Simulation summary

## beta-Si3N4 in P63/m, Hf on Si's site next to interstitial O, in its lowest form at each charge
HSE06 results
remark: it may have changed its form; not checked against measurements
transition level above the valence band top at -2% biaxial strain in the (001) plane (0/-2): 2.274 eV

## cassiterite (tin dioxide), vacancy–Zn complex (V_O–Zn_Sn), minimum-energy configuration at every charge state
HSE06 results
remark: the supercell may bias an open shell's anisotropy; a charge isn't stable at this strain; not checked against measurements
transition level above the valence band top at -2% biaxial strain in the (001) plane (+2/+1): 0.661 eV